Simulation summary

Formula	System	Theory	Remark	Quadrupole coupling C_Q of ¹⁷O [MHz]
InGaZnO₄ in the amorphous phase	O atom (bonded to 1 In, 1 Ga and 2 Zn at 1.92 to 2.26 Å), defect-free, quenched sample 7	LAK on r2SCAN geometries	such values missed their lab check; a learned potential made the glass	-1.23